Simulation summary

CaBi2 in Cmcm, (010) surface, 8.4 Å film | PBEsol | surface energy σ: 0.66 J/m²